Calculated properties

Crystal, System, Method, "Nearest-neighbour distance d_NN of Ti (neighbour: Si), charge -1 [Å]", off-centre displacement of the Ti atom at charge -1 [Å]
Si, substitutional Ti dopant, hybrid DFT (HSE06), 2.44, 0.20